Simulation summary

Crystal & Space group & Case & Functional & Remark & low-field ordinary Hall constant at 295 K for a field applied along the a direction (positive if hole-like) [×10⁻¹⁰ m³/C] & 295 K low-field ordinary Hall coefficient (B along c, electrons negative, holes positive) [×10⁻¹⁰ m³/C] & Direction-averaged ordinary low-field Hall coefficient R$_{H}$ at 295 K (negative for electrons) [×10⁻¹⁰ m³/C] \\
\hline
RhHg2 & P4/mmm & r2SCAN structure & LAK + Boltzmann transport with a constant relaxation time & the same calculation in r2SCAN missed its lab check on Hall coefficients for a constant mean free path; a component's sign depends on the scattering that is assumed & -2.18 & -0.285 & -1.55 \\